wurtzite-structure GaN with 16.7% of its cation sites occupied by La, (0001) film at -2% biaxial strain, one quasi-random Ga40La8N48 cell / r2SCAN+rVV10 / cell volume per cation 24.69 Å3 / unit-cell c/a ratio 1.666 / mean internal coordinate u 0.3737 / (σxx + σyy)/2 with z along the plane normal, tensile positive -6.7 GPa